Relaxed structures from a DFT study of a neutral Si atom on Ga's site in clean GaP(001)-2×4 with mixed dimers

They can include metastable forms and reference structures, such as a clean host or a free molecule. Learned potentials proposed many of the starting structures, and made any amorphous part.

A slab (Ga81H24P82Si, net moment 1 μB), relaxed in r2SCAN+rVV10 with the first 56 atoms held:
188
Lattice="15.3776 0 0 0 15.3776 0 0 0 27.5" pbc="T T F"
H 0.835 0 6
H 3.01 0 6
H 6.854 0 6
H 8.524 0 6
H 10.698 0 6
H 14.543 0 6
H 3.01 3.844 6
H 4.679 3.844 6
H 6.854 3.844 6
H 10.698 3.844 6
H 12.368 3.844 6
H 14.543 3.844 6
H 0.835 7.689 6
H 3.01 7.689 6
H 6.854 7.689 6
H 8.524 7.689 6
H 10.698 7.689 6
H 14.543 7.689 6
H 3.01 11.533 6
H 4.679 11.533 6
H 6.854 11.533 6
H 10.698 11.533 6
H 12.368 11.533 6
H 14.543 11.533 6
P 1.922 0 6.929
P 5.767 0 6.929
P 9.611 0 6.929
P 13.455 0 6.929
P 1.922 3.844 6.929
P 5.767 3.844 6.929
P 9.611 3.844 6.929
P 13.455 3.844 6.929
P 1.922 7.689 6.929
P 5.767 7.689 6.929
P 9.611 7.689 6.929
P 13.455 7.689 6.929
P 1.922 11.533 6.929
P 5.767 11.533 6.929
P 9.611 11.533 6.929
P 13.455 11.533 6.929
Ga 1.922 1.922 8.288
Ga 5.767 1.922 8.288
Ga 9.611 1.922 8.288
Ga 13.455 1.922 8.288
Ga 1.922 5.767 8.288
Ga 5.767 5.767 8.288
Ga 9.611 5.767 8.288
Ga 13.455 5.767 8.288
Ga 1.922 9.611 8.288
Ga 5.767 9.611 8.288
Ga 9.611 9.611 8.288
Ga 13.455 9.611 8.288
Ga 1.922 13.455 8.288
Ga 5.767 13.455 8.288
Ga 9.611 13.455 8.288
Ga 13.455 13.455 8.288
P 0.018 1.942 9.645
P 3.85 1.889 9.65
P 7.706 1.948 9.64
P 0.018 5.742 9.643
P 7.706 5.74 9.639
P 0.018 9.634 9.645
P 3.85 9.579 9.65
P 7.706 9.638 9.639
P 0.018 13.434 9.643
P 7.706 13.43 9.639
P 11.563 1.89 9.651
P 3.851 5.798 9.651
P 11.562 5.798 9.652
P 11.563 9.58 9.651
P 3.851 13.488 9.651
P 11.563 13.488 9.652
Ga 7.728 -0.001 10.977
Ga 0.081 3.842 11.014
Ga 3.852 3.842 10.981
Ga 7.77 3.844 11.016
Ga 11.604 3.843 10.982
Ga 0.039 7.686 10.99
Ga 3.893 7.69 11.049
Ga 7.727 7.689 10.974
Ga 11.646 7.69 11.048
Ga 0.081 11.537 11.014
Ga 3.851 11.534 10.982
Ga 7.77 11.535 11.017
Ga 11.605 11.534 10.983
Ga 0.039 15.376 10.996
Ga 3.893 0 11.052
Ga 11.646 0.001 11.051
P 9.672 0.001 12.331
P 5.798 3.841 12.307
P 9.698 3.841 12.343
P 9.672 7.693 12.327
P 5.798 11.534 12.307
P 9.698 11.535 12.343
P 5.825 0.001 12.366
P 1.954 3.843 12.398
P 13.543 3.843 12.365
P 1.938 7.684 12.396
P 5.825 7.693 12.363
P 13.558 7.685 12.429
P 1.953 11.537 12.398
P 13.544 11.538 12.365
P 1.94 15.375 12.402
P 13.556 15.376 12.436
Ga 5.817 1.941 13.689
Ga 9.676 1.923 13.689
Ga 5.804 5.747 13.675
Ga 9.69 5.766 13.676
Ga 5.817 9.634 13.686
Ga 9.676 9.616 13.686
Ga 5.808 13.436 13.685
Ga 9.686 13.454 13.685
Ga 1.925 1.932 13.771
Ga 13.568 1.95 13.771
Ga 13.57 5.737 13.773
Ga 1.924 5.754 13.773
Ga 1.92 9.62 13.761
Ga 13.572 9.638 13.76
Ga 1.928 13.445 13.78
Ga 13.565 13.428 13.78
P 3.887 1.947 15.046
P 7.747 1.946 15.019
P 11.607 1.947 15.046
P 3.882 5.739 15.047
P 7.747 5.741 14.976
P 11.612 5.74 15.048
P 3.879 9.635 15.032
P 11.615 9.635 15.032
P 7.747 9.654 15.015
P 7.747 13.43 14.995
P 3.888 13.428 15.06
P 11.606 13.428 15.06
P 0.058 9.62 15.245
P 0.058 1.944 15.251
P 0.058 5.751 15.259
P 0.058 13.443 15.261
Ga 3.884 0.007 16.347
Ga 11.619 0.007 16.348
Ga 3.86 7.696 16.33
Ga 7.745 7.681 16.273
Ga 11.644 7.696 16.332
Ga 7.745 15.363 16.305
Ga 3.938 3.84 16.449
Ga 11.548 3.84 16.448
Ga 7.75 3.865 16.382
Ga 3.945 11.515 16.448
Ga 11.542 11.514 16.447
Ga 7.75 11.558 16.412
Ga 0.056 0.012 16.642
Ga 0.056 7.69 16.648
Ga 0.062 3.845 16.702
Ga 0.061 11.522 16.684
P 5.818 7.665 17.566
P 9.678 7.665 17.56
P 5.827 15.335 17.622
P 9.669 15.335 17.616
P 5.897 3.868 17.795
P 9.596 3.868 17.8
P 5.885 11.549 17.814
P 9.608 11.549 17.82
P 2.086 0.038 17.971
P 13.411 0.038 17.978
P 2.114 3.833 18.04
P 13.378 3.833 18.033
P 2.089 7.706 17.974
P 13.407 7.705 17.981
P 2.099 11.5 18.026
P 13.393 11.5 18.019
Ga 3.137 13.478 18.844
Ga 12.36 13.476 18.843
Ga 3.202 5.798 18.888
Ga 12.293 5.796 18.888
Ga 5.94 1.84 19.042
Ga 9.557 1.837 19.041
Ga 3.279 1.908 18.973
Ga 12.216 1.909 18.973
Ga 5.922 9.5 19.022
Ga 9.568 9.497 19.021
Ga 3.273 9.577 18.959
Ga 12.22 9.577 18.961
Ga 5.765 5.867 19.115
Ga 9.73 5.87 19.114
Ga 5.639 13.509 19.211
Ga 9.858 13.512 19.211
Ga 7.748 14.479 20.144
Si 7.747 6.672 20.35
P 7.748 1.436 20.542
P 7.746 8.956 20.49

A slab (Ga81H24P82Si, net moment 1 μB), relaxed in r2SCAN+rVV10 with the first 56 atoms held:
188
Lattice="15.3776 0 0 0 15.3776 0 0 0 27.5" pbc="T T F"
H 0.835 0 6
H 3.01 0 6
H 6.854 0 6
H 8.524 0 6
H 10.698 0 6
H 14.543 0 6
H 3.01 3.844 6
H 4.679 3.844 6
H 6.854 3.844 6
H 10.698 3.844 6
H 12.368 3.844 6
H 14.543 3.844 6
H 0.835 7.689 6
H 3.01 7.689 6
H 6.854 7.689 6
H 8.524 7.689 6
H 10.698 7.689 6
H 14.543 7.689 6
H 3.01 11.533 6
H 4.679 11.533 6
H 6.854 11.533 6
H 10.698 11.533 6
H 12.368 11.533 6
H 14.543 11.533 6
P 1.922 0 6.929
P 5.767 0 6.929
P 9.611 0 6.929
P 13.455 0 6.929
P 1.922 3.844 6.929
P 5.767 3.844 6.929
P 9.611 3.844 6.929
P 13.455 3.844 6.929
P 1.922 7.689 6.929
P 5.767 7.689 6.929
P 9.611 7.689 6.929
P 13.455 7.689 6.929
P 1.922 11.533 6.929
P 5.767 11.533 6.929
P 9.611 11.533 6.929
P 13.455 11.533 6.929
Ga 1.922 1.922 8.288
Ga 5.767 1.922 8.288
Ga 9.611 1.922 8.288
Ga 13.455 1.922 8.288
Ga 1.922 5.767 8.288
Ga 5.767 5.767 8.288
Ga 9.611 5.767 8.288
Ga 13.455 5.767 8.288
Ga 1.922 9.611 8.288
Ga 5.767 9.611 8.288
Ga 9.611 9.611 8.288
Ga 13.455 9.611 8.288
Ga 1.922 13.455 8.288
Ga 5.767 13.455 8.288
Ga 9.611 13.455 8.288
Ga 13.455 13.455 8.288
P 0.019 1.945 9.647
P 7.707 1.949 9.64
P 0.017 5.741 9.643
P 7.706 5.739 9.638
P 0.018 9.633 9.645
P 3.85 9.579 9.65
P 7.706 9.638 9.639
P 0.017 13.433 9.643
P 7.706 13.43 9.638
P 3.85 1.89 9.65
P 11.563 1.891 9.652
P 3.851 5.797 9.651
P 11.562 5.798 9.652
P 11.563 9.58 9.651
P 3.851 13.488 9.651
P 11.562 13.489 9.652
Ga 7.728 0 10.976
Ga 0.083 3.845 11.019
Ga 3.851 3.843 10.983
Ga 7.77 3.845 11.017
Ga 11.603 3.844 10.985
Ga 0.038 7.684 10.99
Ga 3.892 7.689 11.048
Ga 7.727 7.687 10.973
Ga 11.646 7.69 11.048
Ga 0.081 11.535 11.014
Ga 3.851 11.533 10.981
Ga 7.77 11.535 11.014
Ga 11.606 11.535 10.982
Ga 0.04 15.375 10.994
Ga 3.894 0.001 11.051
Ga 11.644 0.002 11.051
P 9.67 0.005 12.333
P 5.799 3.84 12.308
P 9.696 3.843 12.348
P 9.672 7.691 12.326
P 5.799 11.533 12.304
P 9.699 11.537 12.341
P 5.826 0.003 12.364
P 13.557 -0.001 12.431
P 1.957 3.847 12.405
P 13.542 3.849 12.368
P 1.937 7.681 12.395
P 5.825 7.689 12.361
P 13.557 7.686 12.43
P 1.954 11.536 12.398
P 13.543 11.537 12.366
P 1.941 15.368 12.401
Ga 5.819 1.941 13.691
Ga 9.669 1.925 13.696
Ga 5.802 5.745 13.677
Ga 9.686 5.769 13.682
Ga 5.814 9.631 13.68
Ga 9.68 9.615 13.678
Ga 5.803 13.437 13.677
Ga 9.686 13.456 13.684
Ga 1.924 1.926 13.764
Ga 13.564 1.949 13.764
Ga 13.567 5.742 13.779
Ga 1.931 5.759 13.785
Ga 1.916 9.616 13.756
Ga 13.574 9.637 13.763
Ga 1.935 13.44 13.785
Ga 13.572 13.431 13.776
P 3.884 1.933 15.039
P 11.605 1.949 15.043
P 7.742 1.956 15.034
P 7.741 5.743 14.985
P 3.877 9.627 15.022
P 7.75 9.648 15.004
P 11.612 9.635 15.032
P 7.74 13.435 14.987
P 3.893 5.745 15.063
P 11.606 5.744 15.057
P 3.896 13.41 15.064
P 11.612 13.437 15.051
P 0.053 1.937 15.24
P 0.058 9.627 15.245
P 0.057 5.759 15.263
P 0.062 13.439 15.262
Ga 11.622 0.012 16.345
Ga 3.852 7.713 16.346
Ga 7.753 7.687 16.274
Ga 11.628 7.702 16.341
Ga 3.887 15.37 16.342
Ga 7.741 15.363 16.306
Ga 3.934 3.823 16.436
Ga 11.534 3.837 16.45
Ga 7.742 3.876 16.407
Ga 11.56 11.524 16.431
Ga 7.753 11.554 16.386
Ga 3.917 11.484 16.454
Ga 0.055 0.01 16.637
Ga 0.049 3.838 16.681
Ga 0.066 7.703 16.653
Ga 0.081 11.525 16.698
P 5.827 7.695 17.591
P 9.666 7.655 17.594
P 5.824 15.303 17.627
P 9.671 15.342 17.61
P 5.87 3.876 17.798
P 9.597 3.887 17.818
P 5.887 11.487 17.796
P 9.615 11.589 17.779
P 2.086 0.033 17.963
P 13.411 0.043 17.976
P 2.087 3.802 18.015
P 13.381 3.823 18.023
P 13.406 7.736 17.979
P 2.098 7.757 17.969
P 2.121 11.472 18.03
P 13.394 11.504 18.017
Ga 3.078 5.799 18.804
Ga 12.346 5.804 18.846
Ga 3.107 13.458 18.824
Ga 12.36 13.48 18.837
Si 5.809 9.507 18.949
Ga 5.934 1.832 19.029
Ga 9.539 1.844 19.031
Ga 3.273 1.895 18.975
Ga 12.208 1.906 18.981
Ga 9.501 9.557 18.965
Ga 12.197 9.602 18.987
Ga 5.566 5.836 19.195
Ga 9.832 5.858 19.207
Ga 5.606 13.471 19.23
Ga 9.856 13.526 19.205
Ga 3.136 9.578 19.332
Ga 7.672 6.806 20.09
Ga 7.728 14.46 20.129
P 7.595 9.183 20.381
P 7.735 1.421 20.531

A slab (Ga81H24P82Si, net moment 1 μB), relaxed in r2SCAN+rVV10 with the first 56 atoms held:
188
Lattice="15.3776 0 0 0 15.3776 0 0 0 27.5" pbc="T T F"
H 0.835 0 6
H 3.01 0 6
H 6.854 0 6
H 8.524 0 6
H 10.698 0 6
H 14.543 0 6
H 3.01 3.844 6
H 4.679 3.844 6
H 6.854 3.844 6
H 10.698 3.844 6
H 12.368 3.844 6
H 14.543 3.844 6
H 0.835 7.689 6
H 3.01 7.689 6
H 6.854 7.689 6
H 8.524 7.689 6
H 10.698 7.689 6
H 14.543 7.689 6
H 3.01 11.533 6
H 4.679 11.533 6
H 6.854 11.533 6
H 10.698 11.533 6
H 12.368 11.533 6
H 14.543 11.533 6
P 1.922 0 6.929
P 5.767 0 6.929
P 9.611 0 6.929
P 13.455 0 6.929
P 1.922 3.844 6.929
P 5.767 3.844 6.929
P 9.611 3.844 6.929
P 13.455 3.844 6.929
P 1.922 7.689 6.929
P 5.767 7.689 6.929
P 9.611 7.689 6.929
P 13.455 7.689 6.929
P 1.922 11.533 6.929
P 5.767 11.533 6.929
P 9.611 11.533 6.929
P 13.455 11.533 6.929
Ga 1.922 1.922 8.288
Ga 5.767 1.922 8.288
Ga 9.611 1.922 8.288
Ga 13.455 1.922 8.288
Ga 1.922 5.767 8.288
Ga 5.767 5.767 8.288
Ga 9.611 5.767 8.288
Ga 13.455 5.767 8.288
Ga 1.922 9.611 8.288
Ga 5.767 9.611 8.288
Ga 9.611 9.611 8.288
Ga 13.455 9.611 8.288
Ga 1.922 13.455 8.288
Ga 5.767 13.455 8.288
Ga 9.611 13.455 8.288
Ga 13.455 13.455 8.288
P 0.019 1.946 9.645
P 7.707 1.949 9.64
P 0.018 5.741 9.642
P 7.706 5.739 9.639
P 0.018 9.633 9.645
P 3.851 9.579 9.65
P 7.706 9.637 9.64
P 0.018 13.433 9.642
P 7.706 13.429 9.639
P 3.852 1.89 9.65
P 11.56 1.891 9.651
P 3.852 5.798 9.651
P 11.561 5.798 9.652
P 11.562 9.58 9.651
P 3.852 13.488 9.651
P 11.561 13.489 9.652
Ga 0.04 -0.001 10.991
Ga 7.729 0 10.976
Ga 0.083 3.845 11.018
Ga 3.856 3.843 10.983
Ga 7.771 3.845 11.018
Ga 11.597 3.843 10.985
Ga 0.038 7.684 10.989
Ga 3.896 7.689 11.049
Ga 7.728 7.688 10.975
Ga 11.642 7.689 11.048
Ga 0.081 11.535 11.013
Ga 3.854 11.533 10.981
Ga 7.77 11.534 11.016
Ga 11.601 11.534 10.982
Ga 3.899 0.001 11.05
Ga 11.638 0.002 11.051
P 9.666 0.001 12.338
P 5.802 3.842 12.312
P 9.67 7.69 12.331
P 5.8 11.532 12.309
P 9.696 11.535 12.346
P 5.829 0.002 12.368
P 13.554 0.003 12.423
P 1.961 3.845 12.401
P 9.693 3.846 12.353
P 13.539 3.843 12.36
P 1.94 7.682 12.393
P 5.826 7.689 12.366
P 13.555 7.685 12.425
P 1.956 11.536 12.395
P 13.541 11.537 12.36
P 1.944 15.374 12.394
Ga 5.824 1.942 13.693
Ga 9.669 1.925 13.698
Ga 5.811 5.746 13.685
Ga 9.68 5.771 13.694
Ga 5.82 9.63 13.688
Ga 9.677 9.614 13.686
Ga 5.814 13.435 13.684
Ga 9.68 13.452 13.694
Ga 1.928 1.927 13.765
Ga 13.565 1.948 13.762
Ga 13.56 5.736 13.766
Ga 1.933 5.758 13.776
Ga 1.919 9.617 13.755
Ga 13.569 9.637 13.754
Ga 1.933 13.446 13.77
Ga 13.563 13.436 13.762
P 3.888 1.936 15.041
P 11.608 1.948 15.041
P 7.744 1.955 15.039
P 7.739 5.753 15.009
P 3.878 9.627 15.03
P 7.75 9.645 15.02
P 11.613 9.634 15.031
P 7.74 13.42 15.012
P 3.895 5.735 15.061
P 11.608 5.744 15.056
P 3.894 13.427 15.054
P 11.612 13.434 15.051
P 0.058 1.939 15.238
P 0.054 5.746 15.238
P 0.055 9.627 15.233
P 0.058 13.454 15.234
Ga 3.89 0.001 16.346
Ga 11.623 0.01 16.343
Ga 3.877 7.696 16.342
Ga 7.76 7.697 16.313
Ga 11.625 7.704 16.343
Ga 7.745 15.362 16.312
Ga 3.942 3.821 16.446
Ga 11.541 3.835 16.446
Ga 7.746 3.875 16.415
Ga 3.943 11.51 16.437
Ga 7.764 11.537 16.423
Ga 11.554 11.521 16.434
Ga 0.056 0.009 16.631
Ga 0.029 7.684 16.614
Ga 0.053 3.84 16.679
Ga 0.044 11.546 16.656
P 5.828 7.708 17.636
P 9.683 7.672 17.612
P 5.827 15.303 17.632
P 9.676 15.34 17.614
P 5.876 3.875 17.811
P 9.607 3.882 17.818
P 5.884 11.47 17.83
P 9.632 11.558 17.806
P 2.051 7.682 17.941
P 2.087 0.034 17.963
P 13.417 0.043 17.971
P 2.094 3.804 18.019
P 13.389 3.823 18.017
P 13.417 7.726 17.966
P 2.074 11.54 17.997
P 13.406 11.513 18
Ga 3.262 9.586 18.73
Ga 3.132 5.775 18.837
Ga 12.354 5.801 18.844
Ga 3.146 13.485 18.84
Ga 12.372 13.482 18.834
Ga 5.935 1.828 19.039
Ga 9.548 1.843 19.034
Ga 3.276 1.896 18.972
Ga 12.217 1.908 18.978
Si 5.807 9.497 19.045
Ga 12.236 9.602 18.968
Ga 9.595 9.539 19.066
Ga 5.63 5.838 19.227
Ga 9.844 5.856 19.198
Ga 5.647 13.468 19.236
Ga 9.871 13.512 19.197
Ga 7.73 6.823 20.128
Ga 7.763 14.463 20.142
P 7.666 9.173 20.433
P 7.745 1.421 20.535

A slab (Ga81H24P82Si, net moment 1 μB), relaxed in r2SCAN+rVV10 with the first 56 atoms held:
188
Lattice="15.3776 0 0 0 15.3776 0 0 0 27.5" pbc="T T F"
H 0.835 0 6
H 3.01 0 6
H 6.854 0 6
H 8.524 0 6
H 10.698 0 6
H 14.543 0 6
H 3.01 3.844 6
H 4.679 3.844 6
H 6.854 3.844 6
H 10.698 3.844 6
H 12.368 3.844 6
H 14.543 3.844 6
H 0.835 7.689 6
H 3.01 7.689 6
H 6.854 7.689 6
H 8.524 7.689 6
H 10.698 7.689 6
H 14.543 7.689 6
H 3.01 11.533 6
H 4.679 11.533 6
H 6.854 11.533 6
H 10.698 11.533 6
H 12.368 11.533 6
H 14.543 11.533 6
P 1.922 0 6.929
P 5.767 0 6.929
P 9.611 0 6.929
P 13.455 0 6.929
P 1.922 3.844 6.929
P 5.767 3.844 6.929
P 9.611 3.844 6.929
P 13.455 3.844 6.929
P 1.922 7.689 6.929
P 5.767 7.689 6.929
P 9.611 7.689 6.929
P 13.455 7.689 6.929
P 1.922 11.533 6.929
P 5.767 11.533 6.929
P 9.611 11.533 6.929
P 13.455 11.533 6.929
Ga 1.922 1.922 8.288
Ga 5.767 1.922 8.288
Ga 9.611 1.922 8.288
Ga 13.455 1.922 8.288
Ga 1.922 5.767 8.288
Ga 5.767 5.767 8.288
Ga 9.611 5.767 8.288
Ga 13.455 5.767 8.288
Ga 1.922 9.611 8.288
Ga 5.767 9.611 8.288
Ga 9.611 9.611 8.288
Ga 13.455 9.611 8.288
Ga 1.922 13.455 8.288
Ga 5.767 13.455 8.288
Ga 9.611 13.455 8.288
Ga 13.455 13.455 8.288
P 0.017 1.942 9.644
P 3.85 1.889 9.65
P 7.707 1.948 9.639
P 0.017 5.742 9.643
P 7.707 5.74 9.638
P 0.017 9.635 9.644
P 3.85 9.581 9.65
P 7.707 9.639 9.639
P 0.018 13.431 9.644
P 7.707 13.429 9.638
P 11.563 1.89 9.652
P 3.851 5.799 9.651
P 11.562 5.799 9.653
P 11.563 9.581 9.652
P 3.851 13.488 9.651
P 11.562 13.487 9.654
Ga 7.729 -0.001 10.975
Ga 0.079 3.842 11.013
Ga 3.851 3.844 10.981
Ga 7.771 3.845 11.014
Ga 11.606 3.843 10.983
Ga 0.037 7.688 10.989
Ga 3.892 7.691 11.048
Ga 7.728 7.689 10.973
Ga 11.647 7.691 11.049
Ga 0.08 11.533 11.018
Ga 3.852 11.534 10.984
Ga 7.771 11.535 11.017
Ga 11.602 11.532 10.987
Ga 0.04 15.374 10.993
Ga 3.895 0.001 11.051
Ga 11.644 0.001 11.052
P 9.67 0.003 12.333
P 5.8 3.842 12.304
P 9.699 3.841 12.342
P 9.672 7.695 12.326
P 5.801 11.535 12.308
P 9.695 11.532 12.35
P 1.941 -0.001 12.399
P 5.827 0.003 12.364
P 1.952 3.843 12.395
P 13.544 3.846 12.367
P 1.936 7.688 12.392
P 5.825 7.696 12.359
P 13.557 7.684 12.432
P 1.955 11.535 12.402
P 13.541 11.533 12.371
P 13.558 15.371 12.432
Ga 5.818 1.943 13.687
Ga 9.673 1.926 13.692
Ga 5.8 5.75 13.669
Ga 9.695 5.767 13.671
Ga 5.816 9.634 13.686
Ga 9.67 9.611 13.694
Ga 5.806 13.438 13.681
Ga 9.683 13.456 13.688
Ga 1.934 1.932 13.769
Ga 13.576 1.945 13.762
Ga 13.573 5.739 13.781
Ga 1.914 5.756 13.764
Ga 1.926 9.617 13.767
Ga 13.569 9.632 13.769
Ga 1.925 13.448 13.777
Ga 13.562 13.426 13.781
P 11.615 1.934 15.033
P 3.895 1.958 15.044
P 7.743 1.959 15.027
P 3.874 5.741 15.028
P 7.749 5.748 14.967
P 3.888 9.626 15.039
P 7.74 9.647 15.029
P 11.606 9.627 15.043
P 7.742 13.436 14.995
P 11.611 5.738 15.053
P 3.885 13.434 15.053
P 11.603 13.423 15.062
P 0.063 1.941 15.244
P 0.059 9.621 15.247
P 0.062 5.754 15.266
P 0.055 13.443 15.261
Ga 3.886 0.015 16.339
Ga 11.62 0.004 16.347
Ga 3.832 7.673 16.332
Ga 7.753 7.67 16.285
Ga 11.625 7.69 16.346
Ga 7.74 15.372 16.305
Ga 11.561 3.821 16.432
Ga 3.91 3.865 16.444
Ga 7.763 3.888 16.384
Ga 3.937 11.521 16.434
Ga 7.741 11.564 16.409
Ga 11.536 11.511 16.453
Ga 0.054 0.014 16.639
Ga 0.09 3.835 16.699
Ga 0.074 7.698 16.659
Ga 0.051 11.523 16.684
P 5.801 7.624 17.576
P 9.667 7.636 17.609
P 9.668 15.331 17.612
P 5.824 15.373 17.621
P 5.881 3.934 17.779
P 9.619 3.856 17.783
P 5.871 11.553 17.798
P 9.597 11.558 17.82
P 2.086 0.038 17.963
P 13.41 0.037 17.977
P 2.132 3.85 18.027
P 13.4 3.808 18.016
P 2.108 7.686 17.973
P 13.409 7.726 17.98
P 2.093 11.511 18.017
P 13.384 11.496 18.025
Ga 12.371 5.782 18.843
Ga 3.132 13.485 18.839
Ga 12.354 13.477 18.844
Ga 3.242 1.926 18.948
Ga 3.225 9.575 18.933
Ga 9.537 1.836 19.025
Ga 12.21 1.903 18.98
Si 5.592 5.861 19.019
Ga 5.853 9.518 19.041
Ga 9.507 9.515 19.026
Ga 12.196 9.584 18.995
Ga 5.884 1.88 19.062
Ga 2.985 5.799 19.246
Ga 9.864 5.793 19.18
Ga 5.63 13.523 19.2
Ga 9.849 13.521 19.217
Ga 7.722 6.743 20.003
Ga 7.732 14.497 20.136
P 7.728 1.457 20.53
P 7.681 9.055 20.504

A slab (Ga81H24P82Si, net moment 1 μB), relaxed in r2SCAN+rVV10 with the first 56 atoms held:
188
Lattice="15.3776 0 0 0 15.3776 0 0 0 27.5" pbc="T T F"
H 0.835 0 6
H 3.01 0 6
H 6.854 0 6
H 8.524 0 6
H 10.698 0 6
H 14.543 0 6
H 3.01 3.844 6
H 4.679 3.844 6
H 6.854 3.844 6
H 10.698 3.844 6
H 12.368 3.844 6
H 14.543 3.844 6
H 0.835 7.689 6
H 3.01 7.689 6
H 6.854 7.689 6
H 8.524 7.689 6
H 10.698 7.689 6
H 14.543 7.689 6
H 3.01 11.533 6
H 4.679 11.533 6
H 6.854 11.533 6
H 10.698 11.533 6
H 12.368 11.533 6
H 14.543 11.533 6
P 1.922 0 6.929
P 5.767 0 6.929
P 9.611 0 6.929
P 13.455 0 6.929
P 1.922 3.844 6.929
P 5.767 3.844 6.929
P 9.611 3.844 6.929
P 13.455 3.844 6.929
P 1.922 7.689 6.929
P 5.767 7.689 6.929
P 9.611 7.689 6.929
P 13.455 7.689 6.929
P 1.922 11.533 6.929
P 5.767 11.533 6.929
P 9.611 11.533 6.929
P 13.455 11.533 6.929
Ga 1.922 1.922 8.288
Ga 5.767 1.922 8.288
Ga 9.611 1.922 8.288
Ga 13.455 1.922 8.288
Ga 1.922 5.767 8.288
Ga 5.767 5.767 8.288
Ga 9.611 5.767 8.288
Ga 13.455 5.767 8.288
Ga 1.922 9.611 8.288
Ga 5.767 9.611 8.288
Ga 9.611 9.611 8.288
Ga 13.455 9.611 8.288
Ga 1.922 13.455 8.288
Ga 5.767 13.455 8.288
Ga 9.611 13.455 8.288
Ga 13.455 13.455 8.288
P 0.018 1.942 9.644
P 3.85 1.89 9.65
P 7.706 1.948 9.639
P 0.017 5.742 9.643
P 7.706 5.74 9.638
P 0.018 9.634 9.645
P 7.706 9.639 9.639
P 0.017 13.43 9.644
P 7.706 13.429 9.638
P 11.563 1.89 9.652
P 3.851 5.8 9.651
P 11.562 5.799 9.653
P 3.85 9.58 9.65
P 11.563 9.581 9.652
P 3.851 13.488 9.651
P 11.561 13.487 9.655
Ga 3.895 0.001 11.049
Ga 0.077 3.843 11.014
Ga 3.852 3.845 10.981
Ga 7.776 3.845 11.014
Ga 11.606 3.843 10.984
Ga 0.034 7.688 10.99
Ga 3.893 7.691 11.049
Ga 7.732 7.689 10.973
Ga 11.647 7.691 11.049
Ga 0.077 11.533 11.019
Ga 3.851 11.534 10.983
Ga 7.772 11.535 11.016
Ga 11.601 11.532 10.988
Ga 0.037 15.374 10.992
Ga 7.731 15.376 10.974
Ga 11.644 0.001 11.052
P 9.669 0.004 12.333
P 5.802 3.843 12.303
P 9.7 3.841 12.344
P 9.674 7.694 12.328
P 5.8 11.537 12.307
P 5.828 0.002 12.362
P 1.952 3.846 12.396
P 13.543 3.845 12.368
P 1.936 7.686 12.394
P 5.827 7.696 12.359
P 13.557 7.685 12.432
P 1.954 11.537 12.4
P 9.694 11.53 12.35
P 13.54 11.53 12.372
P 1.941 15.373 12.396
P 13.558 15.372 12.432
Ga 5.83 1.943 13.682
Ga 9.682 1.925 13.695
Ga 5.813 5.751 13.668
Ga 9.707 5.767 13.676
Ga 5.826 9.635 13.682
Ga 9.677 9.61 13.697
Ga 5.811 13.44 13.682
Ga 9.688 13.456 13.685
Ga 1.92 1.931 13.76
Ga 13.562 1.944 13.767
Ga 13.565 5.74 13.78
Ga 1.908 5.757 13.771
Ga 1.912 9.618 13.761
Ga 13.553 9.63 13.775
Ga 1.928 13.448 13.779
Ga 13.565 13.426 13.778
P 3.891 1.939 15.026
P 11.609 1.948 15.046
P 7.747 1.962 15.028
P 3.881 5.743 15.029
P 7.757 5.749 14.97
P 3.884 9.648 15.024
P 7.742 9.645 15.031
P 7.746 13.438 14.993
P 11.615 5.736 15.059
P 11.598 9.606 15.057
P 3.89 13.437 15.057
P 11.608 13.421 15.056
P 0.061 1.939 15.241
P 0.053 9.622 15.246
P 0.055 5.754 15.269
P 0.062 13.442 15.26
Ga 3.89 0.014 16.347
Ga 11.624 0.003 16.338
Ga 3.859 7.705 16.299
Ga 7.786 7.668 16.29
Ga 7.756 15.373 16.304
Ga 3.937 3.831 16.408
Ga 7.799 3.891 16.389
Ga 11.64 7.661 16.385
Ga 3.941 11.527 16.442
Ga 11.541 11.505 16.443
Ga 7.756 11.566 16.407
Ga 11.584 3.843 16.464
Ga 0.053 0.014 16.638
Ga 0.02 3.832 16.697
Ga -0.001 7.701 16.658
Ga 0.049 11.523 16.684
P 5.816 7.634 17.573
P 9.674 7.626 17.633
P 9.679 15.332 17.61
P 5.834 15.373 17.622
P 5.895 3.927 17.771
P 9.635 3.866 17.798
P 5.882 11.561 17.799
P 9.609 11.557 17.813
P 2.092 0.048 17.971
P 13.416 0.027 17.968
P 2.12 3.804 18.009
P 13.387 3.843 18.03
P 13.389 7.671 18.005
P 2.09 7.75 17.95
P 2.1 11.512 18.024
P 13.39 11.495 18.018
Ga 3.141 5.801 18.712
Ga 3.145 13.49 18.843
Ga 12.367 13.472 18.839
Ga 9.617 1.84 19.026
Ga 3.306 1.899 18.984
Ga 12.267 1.922 18.95
Si 5.641 5.863 19.021
Ga 5.934 9.526 19.037
Ga 9.584 9.521 19.034
Ga 3.285 9.61 18.972
Ga 12.245 9.555 18.957
Ga 5.97 1.877 19.058
Ga 9.994 5.784 19.197
Ga 5.65 13.531 19.214
Ga 9.869 13.514 19.203
Ga 12.591 5.772 19.339
Ga 7.852 6.754 20.012
Ga 7.771 14.496 20.136
P 7.788 1.456 20.531
P 7.73 9.071 20.509
